Relaxed structures from a DFT study of Ge on Al's site at the threading edge (a-type) dislocation in AlN (P63mc)

They can include metastable forms and reference structures, such as a clean host or a free molecule. Learned potentials proposed many of the starting structures, and made any amorphous part.

The defect in the perfect supercell (Al335GeN336, charge -1), relaxed in r2SCAN:
672
Lattice="17.088 -18.8346 0 20.1949 18.8346 0 0 0 9.9566" pbc="T T T"
Ge 17.088 -17.041 0.02
N 15.551 -14.355 1.867
N 18.625 -14.355 1.867
N 21.747 -14.351 1.88
N 10.872 -11.659 1.882
N 13.977 -11.656 1.878
N 17.088 -11.653 1.879
N 20.2 -11.655 1.878
N 23.304 -11.658 1.882
N 9.32 -8.968 1.883
N 12.425 -8.966 1.882
N 15.534 -8.966 1.882
N 18.642 -8.966 1.882
N 21.751 -8.965 1.882
N 24.857 -8.967 1.883
N 7.767 -6.279 1.883
N 10.874 -6.277 1.883
N 13.981 -6.276 1.883
N 17.088 -6.276 1.883
N 20.196 -6.276 1.884
N 23.303 -6.276 1.884
N 26.409 -6.278 1.884
N 29.515 -6.279 1.883
N 6.215 -3.589 1.881
N 9.322 -3.587 1.883
N 12.428 -3.586 1.884
N 15.535 -3.586 1.884
N 18.642 -3.586 1.884
N 21.748 -3.586 1.884
N 24.855 -3.587 1.884
N 27.961 -3.588 1.883
N 31.067 -3.59 1.882
N 1.557 -0.879 1.867
N 4.665 -0.899 1.879
N 7.77 -0.897 1.882
N 10.876 -0.896 1.883
N 13.982 -0.896 1.884
N 17.089 -0.896 1.885
N 20.195 -0.896 1.885
N 23.301 -0.896 1.885
N 26.407 -0.897 1.884
N 29.513 -0.897 1.882
N 32.618 -0.9 1.879
N 35.726 -0.879 1.867
N 3.094 1.782 1.867
N 6.219 1.796 1.878
N 9.325 1.795 1.882
N 12.43 1.794 1.884
N 15.536 1.794 1.885
N 18.642 1.794 1.885
N 21.747 1.794 1.885
N 24.853 1.794 1.884
N 27.958 1.794 1.882
N 31.064 1.796 1.878
N 34.189 1.782 1.867
N 7.77 4.486 1.882
N 10.876 4.485 1.884
N 13.982 4.484 1.885
N 17.088 4.484 1.885
N 20.194 4.484 1.885
N 23.3 4.484 1.884
N 26.407 4.484 1.884
N 29.514 4.485 1.882
N 32.624 4.484 1.88
N 9.323 7.176 1.883
N 12.429 7.175 1.884
N 15.535 7.174 1.885
N 18.641 7.173 1.884
N 21.748 7.174 1.884
N 24.854 7.174 1.884
N 27.96 7.175 1.883
N 10.875 9.866 1.884
N 13.981 9.864 1.884
N 17.088 9.863 1.884
N 20.195 9.863 1.883
N 23.301 9.864 1.883
N 26.408 9.864 1.883
N 15.533 12.553 1.882
N 18.641 12.554 1.882
N 21.748 12.554 1.882
N 24.856 12.553 1.882
N 17.087 15.241 1.878
N 20.195 15.249 1.88
N 23.302 15.242 1.878
Al 13.999 -15.257 2.456
Al 20.177 -15.257 2.456
Al 12.43 -12.56 2.47
Al 15.535 -12.561 2.462
Al 18.641 -12.561 2.462
Al 21.746 -12.56 2.47
Al 10.875 -9.867 2.471
Al 13.981 -9.867 2.47
Al 17.088 -9.867 2.472
Al 20.195 -9.867 2.47
Al 23.302 -9.867 2.472
Al 26.409 -9.866 2.473
Al 9.32 -7.175 2.472
Al 12.427 -7.175 2.472
Al 15.534 -7.176 2.472
Al 18.642 -7.176 2.472
Al 21.749 -7.175 2.473
Al 24.856 -7.175 2.473
Al 27.963 -7.175 2.473
Al 4.659 -4.484 2.47
Al 7.766 -4.484 2.472
Al 10.873 -4.484 2.473
Al 13.981 -4.484 2.473
Al 17.088 -4.485 2.473
Al 20.195 -4.484 2.474
Al 23.302 -4.484 2.474
Al 26.41 -4.484 2.473
Al 29.517 -4.484 2.472
Al 3.103 -1.791 2.462
Al 6.212 -1.792 2.472
Al 9.32 -1.793 2.472
Al 12.427 -1.794 2.473
Al 15.534 -1.794 2.474
Al 18.641 -1.794 2.474
Al 21.749 -1.794 2.474
Al 24.856 -1.793 2.474
Al 27.963 -1.793 2.472
Al 31.071 -1.793 2.472
Al 34.18 -1.791 2.462
Al 4.655 0.899 2.462
Al 7.766 0.898 2.47
Al 10.874 0.897 2.473
Al 13.981 0.897 2.474
Al 17.088 0.897 2.474
Al 20.195 0.897 2.474
Al 23.302 0.897 2.474
Al 26.409 0.897 2.473
Al 29.517 0.898 2.47
Al 32.628 0.899 2.462
Al 6.209 3.587 2.47
Al 9.319 3.588 2.472
Al 12.427 3.588 2.473
Al 15.535 3.587 2.474
Al 18.642 3.588 2.474
Al 21.748 3.588 2.474
Al 24.856 3.588 2.473
Al 27.964 3.588 2.472
Al 31.074 3.587 2.47
Al 7.766 6.278 2.471
Al 10.874 6.278 2.473
Al 13.981 6.278 2.474
Al 17.088 6.278 2.474
Al 20.195 6.278 2.474
Al 23.302 6.278 2.473
Al 26.409 6.278 2.473
Al 29.517 6.278 2.471
Al 12.428 8.969 2.473
Al 15.535 8.969 2.473
Al 18.642 8.969 2.473
Al 21.748 8.969 2.473
Al 24.855 8.969 2.473
Al 27.963 8.968 2.472
Al 13.981 11.659 2.473
Al 17.089 11.661 2.472
Al 20.195 11.661 2.471
Al 23.301 11.661 2.471
Al 26.409 11.659 2.472
Al 15.536 14.351 2.47
Al 18.643 14.354 2.47
Al 21.747 14.354 2.47
Al 20.195 17.061 2.455
Al 17.088 -15.23 2.579
Al 1.568 0.889 2.579
Al 35.715 0.889 2.579
N 17.088 -17.04 2.752
N 13.973 -15.242 4.356
N 20.203 -15.242 4.356
N 12.421 -12.55 4.369
N 15.517 -12.522 4.359
N 18.659 -12.522 4.359
N 21.755 -12.55 4.37
N 10.872 -9.862 4.371
N 13.975 -9.852 4.369
N 17.088 -9.857 4.371
N 20.202 -9.851 4.37
N 23.305 -9.862 4.372
N 26.41 -9.865 4.373
N 9.321 -7.174 4.372
N 12.426 -7.169 4.372
N 15.534 -7.17 4.372
N 18.642 -7.17 4.372
N 21.751 -7.169 4.372
N 24.856 -7.173 4.373
N 27.962 -7.176 4.373
N 4.668 -4.497 4.369
N 7.77 -4.486 4.372
N 10.875 -4.483 4.372
N 13.982 -4.482 4.373
N 17.088 -4.482 4.373
N 20.195 -4.482 4.373
N 23.302 -4.482 4.373
N 26.407 -4.484 4.373
N 29.512 -4.487 4.372
N 3.127 -1.826 4.359
N 6.221 -1.797 4.371
N 9.325 -1.794 4.372
N 12.43 -1.793 4.373
N 15.536 -1.793 4.374
N 18.642 -1.793 4.374
N 21.748 -1.793 4.374
N 24.853 -1.793 4.373
N 27.958 -1.795 4.372
N 31.062 -1.798 4.371
N 34.156 -1.826 4.359
N 4.698 0.896 4.359
N 7.783 0.896 4.37
N 10.881 0.897 4.372
N 13.984 0.897 4.373
N 17.089 0.897 4.374
N 20.194 0.897 4.374
N 23.299 0.897 4.374
N 26.402 0.897 4.372
N 29.5 0.896 4.37
N 32.585 0.895 4.359
N 6.223 3.59 4.37
N 9.326 3.589 4.372
N 12.43 3.588 4.373
N 15.536 3.587 4.374
N 18.642 3.587 4.374
N 21.747 3.587 4.374
N 24.853 3.587 4.373
N 27.957 3.588 4.372
N 31.06 3.59 4.369
N 7.772 6.281 4.371
N 10.876 6.278 4.373
N 13.982 6.277 4.374
N 17.088 6.277 4.374
N 20.194 6.277 4.374
N 23.301 6.277 4.373
N 26.406 6.278 4.373
N 29.512 6.28 4.371
N 12.427 8.967 4.373
N 15.534 8.966 4.373
N 18.641 8.966 4.373
N 21.748 8.966 4.373
N 24.855 8.967 4.373
N 27.961 8.968 4.372
N 13.978 11.654 4.372
N 17.086 11.654 4.372
N 20.195 11.654 4.371
N 23.303 11.655 4.372
N 26.411 11.655 4.372
N 15.526 14.337 4.37
N 18.639 14.341 4.37
N 21.75 14.341 4.369
N 20.195 17.031 4.356
N 17.088 -15.097 4.479
N 1.683 0.822 4.479
N 35.6 0.822 4.479
Al 17.088 -17.041 4.721
Al 15.509 -14.312 4.976
Al 18.667 -14.312 4.976
Al 21.749 -14.349 4.955
Al 10.873 -11.659 4.96
Al 17.088 -11.662 4.953
Al 23.304 -11.658 4.96
Al 13.974 -11.647 4.959
Al 20.202 -11.647 4.959
Al 9.32 -8.968 4.961
Al 12.425 -8.964 4.961
Al 15.534 -8.968 4.96
Al 18.642 -8.968 4.96
Al 21.752 -8.964 4.961
Al 24.856 -8.968 4.962
Al 7.767 -6.278 4.961
Al 10.873 -6.276 4.962
Al 13.981 -6.277 4.962
Al 17.088 -6.278 4.962
Al 20.195 -6.277 4.962
Al 23.303 -6.276 4.962
Al 26.409 -6.278 4.962
Al 29.516 -6.279 4.962
Al 6.214 -3.588 4.96
Al 9.32 -3.587 4.961
Al 12.427 -3.587 4.962
Al 15.535 -3.587 4.963
Al 18.642 -3.587 4.963
Al 21.749 -3.587 4.963
Al 24.856 -3.587 4.963
Al 27.963 -3.587 4.962
Al 31.069 -3.588 4.96
Al 1.573 -0.938 4.975
Al 4.658 -0.895 4.952
Al 7.768 -0.896 4.96
Al 10.875 -0.897 4.962
Al 13.981 -0.897 4.963
Al 17.088 -0.897 4.963
Al 20.195 -0.897 4.963
Al 23.302 -0.897 4.963
Al 26.408 -0.897 4.962
Al 29.515 -0.896 4.96
Al 32.625 -0.895 4.953
Al 35.71 -0.938 4.976
Al 3.153 1.798 4.976
Al 6.228 1.794 4.959
Al 9.326 1.794 4.961
Al 12.43 1.794 4.963
Al 15.535 1.794 4.963
Al 18.642 1.794 4.963
Al 21.748 1.794 4.963
Al 24.853 1.794 4.963
Al 27.957 1.794 4.961
Al 31.055 1.794 4.959
Al 34.13 1.797 4.976
Al 7.769 4.486 4.96
Al 10.875 4.485 4.962
Al 13.982 4.484 4.963
Al 17.088 4.484 4.963
Al 20.195 4.484 4.963
Al 23.301 4.484 4.963
Al 26.408 4.485 4.962
Al 29.514 4.485 4.96
Al 32.622 4.485 4.955
Al 9.322 7.176 4.962
Al 12.428 7.175 4.963
Al 15.535 7.175 4.963
Al 18.642 7.175 4.963
Al 21.748 7.175 4.963
Al 24.855 7.175 4.962
Al 27.962 7.175 4.962
Al 10.875 9.866 4.962
Al 13.98 9.864 4.962
Al 17.088 9.865 4.962
Al 20.195 9.865 4.962
Al 23.302 9.865 4.962
Al 26.409 9.864 4.962
Al 15.532 12.552 4.961
Al 18.642 12.554 4.96
Al 21.748 12.554 4.96
Al 24.857 12.552 4.961
Al 17.081 15.235 4.959
Al 20.195 15.246 4.955
Al 23.309 15.235 4.959
N 17.088 -17.041 6.735
N 15.494 -14.325 6.855
N 18.683 -14.325 6.855
N 21.763 -14.341 6.856
N 10.869 -11.655 6.86
N 17.088 -11.657 6.856
N 23.308 -11.654 6.86
N 13.974 -11.648 6.86
N 20.202 -11.647 6.86
N 9.319 -8.967 6.861
N 12.424 -8.963 6.861
N 15.534 -8.964 6.86
N 18.643 -8.964 6.86
N 21.753 -8.963 6.861
N 24.858 -8.966 6.862
N 7.768 -6.279 6.861
N 10.873 -6.276 6.862
N 13.981 -6.275 6.862
N 17.088 -6.275 6.862
N 20.196 -6.275 6.862
N 23.304 -6.275 6.862
N 26.409 -6.277 6.862
N 29.515 -6.28 6.862
N 6.216 -3.59 6.86
N 9.322 -3.587 6.861
N 12.428 -3.586 6.862
N 15.535 -3.586 6.863
N 18.642 -3.586 6.863
N 21.748 -3.586 6.863
N 24.855 -3.586 6.862
N 27.961 -3.588 6.862
N 31.066 -3.59 6.86
N 1.554 -0.945 6.855
N 4.662 -0.898 6.856
N 7.771 -0.897 6.86
N 10.877 -0.897 6.862
N 13.983 -0.896 6.863
N 17.089 -0.896 6.863
N 20.195 -0.896 6.863
N 23.301 -0.896 6.863
N 26.406 -0.897 6.862
N 29.512 -0.898 6.86
N 32.62 -0.898 6.856
N 35.729 -0.945 6.855
N 3.149 1.818 6.855
N 6.228 1.795 6.86
N 9.328 1.795 6.861
N 12.431 1.794 6.863
N 15.536 1.794 6.863
N 18.642 1.794 6.863
N 21.747 1.794 6.863
N 24.852 1.794 6.863
N 27.955 1.794 6.861
N 31.055 1.794 6.86
N 34.134 1.817 6.855
N 7.775 4.487 6.86
N 10.878 4.485 6.862
N 13.983 4.484 6.863
N 17.089 4.484 6.863
N 20.194 4.484 6.863
N 23.3 4.484 6.863
N 26.405 4.485 6.862
N 29.508 4.486 6.86
N 32.608 4.493 6.856
N 9.324 7.177 6.862
N 12.429 7.174 6.863
N 15.535 7.173 6.863
N 18.641 7.173 6.863
N 21.748 7.173 6.863
N 24.854 7.174 6.862
N 27.959 7.176 6.861
N 10.875 9.866 6.862
N 13.981 9.863 6.862
N 17.087 9.862 6.862
N 20.195 9.862 6.862
N 23.302 9.862 6.862
N 26.408 9.864 6.862
N 15.532 12.55 6.861
N 18.64 12.548 6.86
N 21.749 12.549 6.86
N 24.858 12.55 6.861
N 17.081 15.235 6.86
N 20.195 15.23 6.856
N 23.308 15.235 6.86
Al 17.088 -15.253 7.319
Al 1.548 0.9 7.318
Al 35.735 0.9 7.318
Al 12.426 -12.554 7.447
Al 21.75 -12.554 7.447
Al 13.979 -9.863 7.45
Al 17.088 -9.868 7.446
Al 4.662 -4.487 7.45
Al 6.211 -1.792 7.446
Al 31.072 -1.792 7.446
Al 6.216 3.588 7.447
Al 31.067 3.588 7.447
Al 7.768 6.279 7.45
Al 29.515 6.278 7.45
Al 20.195 11.659 7.45
Al 18.641 14.348 7.447
Al 21.749 14.348 7.447
Al 13.972 -15.242 7.452
Al 20.204 -15.242 7.452
Al 15.531 -12.554 7.453
Al 18.645 -12.554 7.453
Al 10.873 -9.865 7.45
Al 20.197 -9.862 7.45
Al 23.303 -9.864 7.451
Al 26.409 -9.865 7.451
Al 9.32 -7.174 7.451
Al 12.427 -7.173 7.451
Al 15.535 -7.175 7.45
Al 18.642 -7.175 7.451
Al 21.749 -7.173 7.451
Al 24.856 -7.174 7.452
Al 27.962 -7.175 7.451
Al 7.767 -4.484 7.45
Al 10.873 -4.483 7.451
Al 13.981 -4.484 7.451
Al 17.088 -4.484 7.452
Al 20.195 -4.484 7.452
Al 23.302 -4.483 7.452
Al 26.409 -4.484 7.452
Al 29.516 -4.484 7.45
Al 3.107 -1.797 7.453
Al 9.32 -1.793 7.45
Al 12.428 -1.794 7.452
Al 15.535 -1.794 7.452
Al 18.641 -1.794 7.452
Al 21.748 -1.794 7.452
Al 24.856 -1.793 7.452
Al 27.963 -1.793 7.451
Al 34.176 -1.798 7.453
Al 4.664 0.899 7.453
Al 7.771 0.897 7.45
Al 10.876 0.897 7.451
Al 13.982 0.897 7.452
Al 17.088 0.897 7.453
Al 20.195 0.897 7.453
Al 23.301 0.897 7.452
Al 26.407 0.897 7.452
Al 29.512 0.897 7.45
Al 32.619 0.899 7.453
Al 9.322 3.588 7.451
Al 12.428 3.587 7.452
Al 15.535 3.587 7.452
Al 18.642 3.587 7.453
Al 21.748 3.588 7.452
Al 24.855 3.588 7.452
Al 27.961 3.588 7.451
Al 10.874 6.278 7.451
Al 13.981 6.278 7.452
Al 17.088 6.278 7.452
Al 20.195 6.278 7.452
Al 23.302 6.278 7.452
Al 26.409 6.278 7.451
Al 12.427 8.968 7.452
Al 15.534 8.968 7.452
Al 18.641 8.968 7.452
Al 21.748 8.969 7.451
Al 24.855 8.968 7.451
Al 27.962 8.969 7.451
Al 13.98 11.658 7.451
Al 17.088 11.658 7.451
Al 23.302 11.658 7.45
Al 26.409 11.658 7.451
Al 15.533 14.347 7.45
Al 20.195 17.03 7.452
N 17.088 -15.18 9.199
N 1.612 0.863 9.199
N 35.672 0.863 9.199
N 12.424 -12.554 9.347
N 21.752 -12.554 9.348
N 13.979 -9.859 9.35
N 17.088 -9.86 9.347
N 20.198 -9.859 9.35
N 4.664 -4.49 9.349
N 6.219 -1.796 9.347
N 31.064 -1.797 9.347
N 7.774 0.897 9.35
N 29.509 0.896 9.35
N 6.218 3.59 9.348
N 31.066 3.589 9.348
N 7.77 6.28 9.35
N 29.513 6.279 9.35
N 20.195 11.656 9.35
N 15.531 14.344 9.35
N 18.641 14.346 9.348
N 21.748 14.346 9.347
N 13.978 -15.245 9.351
N 20.198 -15.245 9.351
N 15.531 -12.544 9.351
N 18.646 -12.544 9.351
N 10.873 -9.864 9.35
N 23.304 -9.863 9.35
N 26.41 -9.865 9.351
N 9.321 -7.175 9.351
N 12.427 -7.172 9.351
N 15.534 -7.172 9.35
N 18.642 -7.171 9.351
N 21.75 -7.171 9.351
N 24.856 -7.174 9.351
N 27.962 -7.176 9.351
N 7.769 -4.486 9.35
N 10.875 -4.483 9.351
N 13.982 -4.483 9.351
N 17.088 -4.482 9.351
N 20.195 -4.482 9.352
N 23.302 -4.483 9.352
N 26.408 -4.484 9.351
N 29.513 -4.486 9.35
N 3.115 -1.803 9.351
N 9.324 -1.794 9.35
N 12.429 -1.793 9.351
N 15.535 -1.793 9.352
N 18.642 -1.793 9.352
N 21.748 -1.793 9.352
N 24.854 -1.793 9.352
N 27.959 -1.795 9.351
N 34.168 -1.804 9.351
N 4.673 0.895 9.351
N 10.878 0.897 9.351
N 13.983 0.897 9.352
N 17.089 0.897 9.352
N 20.194 0.897 9.352
N 23.3 0.897 9.352
N 26.405 0.897 9.351
N 32.61 0.894 9.351
N 9.324 3.588 9.351
N 12.43 3.588 9.352
N 15.535 3.587 9.352
N 18.642 3.587 9.352
N 21.747 3.587 9.352
N 24.853 3.587 9.352
N 27.959 3.588 9.35
N 10.876 6.278 9.351
N 13.982 6.277 9.352
N 17.088 6.277 9.352
N 20.194 6.277 9.352
N 23.301 6.277 9.352
N 26.407 6.278 9.351
N 12.428 8.968 9.352
N 15.534 8.967 9.352
N 18.641 8.967 9.351
N 21.748 8.967 9.351
N 24.855 8.967 9.351
N 27.962 8.968 9.351
N 13.979 11.656 9.351
N 17.087 11.656 9.351
N 23.302 11.656 9.35
N 26.41 11.657 9.351
N 20.195 17.038 9.351
Al 15.552 -14.358 9.913
Al 18.625 -14.358 9.913
Al 21.744 -14.353 9.938
Al 10.875 -11.661 9.938
Al 13.98 -11.659 9.937
Al 17.088 -11.659 9.937
Al 20.196 -11.659 9.937
Al 23.301 -11.661 9.939
Al 9.321 -8.969 9.94
Al 12.427 -8.968 9.939
Al 15.535 -8.97 9.938
Al 18.641 -8.97 9.938
Al 21.749 -8.968 9.94
Al 24.855 -8.969 9.94
Al 7.767 -6.278 9.94
Al 10.873 -6.277 9.94
Al 13.981 -6.278 9.94
Al 17.088 -6.279 9.94
Al 20.195 -6.278 9.94
Al 23.303 -6.277 9.941
Al 26.409 -6.278 9.941
Al 29.516 -6.278 9.94
Al 6.213 -3.587 9.938
Al 9.32 -3.587 9.94
Al 12.427 -3.587 9.94
Al 15.534 -3.588 9.941
Al 18.641 -3.588 9.941
Al 21.749 -3.587 9.941
Al 24.856 -3.587 9.941
Al 27.963 -3.587 9.94
Al 31.07 -3.587 9.938
Al 1.555 -0.878 9.913
Al 4.66 -0.897 9.937
Al 7.766 -0.896 9.938
Al 10.874 -0.897 9.94
Al 13.981 -0.897 9.941
Al 17.088 -0.897 9.942
Al 20.195 -0.897 9.942
Al 23.302 -0.897 9.941
Al 26.409 -0.897 9.94
Al 29.517 -0.896 9.938
Al 32.623 -0.897 9.937
Al 35.728 -0.878 9.913
Al 3.091 1.783 9.913
Al 6.214 1.795 9.937
Al 9.322 1.794 9.94
Al 12.428 1.794 9.941
Al 15.535 1.794 9.942
Al 18.642 1.794 9.942
Al 21.748 1.794 9.942
Al 24.855 1.794 9.941
Al 27.962 1.794 9.94
Al 31.069 1.795 9.937
Al 34.192 1.783 9.913
Al 7.766 4.484 9.939
Al 10.874 4.484 9.94
Al 13.981 4.484 9.941
Al 17.088 4.484 9.942
Al 20.195 4.484 9.942
Al 23.302 4.484 9.941
Al 26.409 4.484 9.94
Al 29.518 4.484 9.938
Al 32.627 4.482 9.938
Al 9.32 7.175 9.94
Al 12.427 7.175 9.941
Al 15.535 7.175 9.941
Al 18.642 7.175 9.941
Al 21.748 7.175 9.941
Al 24.855 7.175 9.941
Al 27.963 7.175 9.94
Al 10.874 9.866 9.941
Al 13.981 9.865 9.941
Al 17.088 9.866 9.94
Al 20.195 9.866 9.94
Al 23.302 9.866 9.94
Al 26.409 9.865 9.94
Al 15.534 12.556 9.94
Al 18.642 12.558 9.939
Al 21.748 12.558 9.938
Al 24.855 12.556 9.939
Al 17.089 15.246 9.937
Al 23.301 15.246 9.937
Al 20.195 15.253 9.938
